Calculations on Bi$_{2}$In$_{2}$Ni$_{3}$ [C2/m] with DFT-LDA yield a density of electronic states g(E) within roughly 0.2 eV on either side of the Fermi level of 0.517 states/eV per atom.
Calculations on AuCdSn$_{2}$ [P$\bar{3}$m1] with DFT (PBE) yield a density of electronic states g(E) within roughly 0.2 eV on either side of the Fermi level of 0.338 states/eV per atom and an avg. Fermi velocity v$_{F}$ of 8.880 10⁵ m/s.
With r2SCAN meta-GGA, we obtain for Al$_{2}$Pd [Fm$\bar{3}$m] a density of electronic states g(E) within roughly 0.2 eV on either side of the Fermi level of 0.368 states/eV per atom and an avg. Fermi velocity v$_{F}$ of 11.06 10⁵ m/s.
With DFT (PBE), we obtain for the (0 0 1) face of Pd [Fm$\bar{3}$m] (17.7 Å film) a density of electronic states g(E) within roughly 0.2 eV on either side of the Fermi level of 2.257 states/eV per atom.
With r2SCAN meta-GGA, we obtain for a (001) thin film of Al$_{3}$Ru$_{2}$ (about 7 Å thick, with Cu for the outermost Al) a density of electronic states g(E) within roughly 0.2 eV on either side of the Fermi level of 1.048 states/eV per atom.
With DFT (PBEsol), we obtain for the (010) surface of NbAl [Cmmm] (12.9 Å film) a density of electronic states g(E) within roughly 0.2 eV on either side of the Fermi level of 0.551 states/eV per atom.
Calculations on the (100) surface of LuNi2B2C [I4/mmm] (5.1 Å film) with r2SCAN meta-GGA yield a density of electronic states g(E) within roughly 0.2 eV on either side of the Fermi level of 0.491 states/eV per atom.
Calculations on a (100) film of LiNiP (about 8 Å thick (on the ordered crystal's own axes), with Ag for the outermost Li) with DFT (PBE) yield a density of electronic states g(E) within roughly 0.2 eV on either side of the Fermi level of 0.678 states/eV per atom.